Simulation summary

Ho₄Sb₃ (space group I4̄3d) | r²SCAN | density 8.99 g/cm³ | energy above competing phases 45 meV/atom | states at Fermi level 0.92 per eV per atom
V₂GaC (space group P6₃/mmc) | revTPSS | density 6.54 g/cm³ | states at Fermi level 0.57 per eV per atom [observed: density 6.39 g/cm³ (theoretical density from lattice parameters)]
Dy₂TeS₂ (space group Pnma) | r²SCAN | density 7.10 g/cm³ | energy above competing phases 72 meV/atom
LuPd₂Ge (space group Pnma) | r²SCAN | density 10.86 g/cm³ | energy above competing phases -7 meV/atom | cohesive energy 5.01 eV/atom | states at Fermi level 0.28 per eV per atom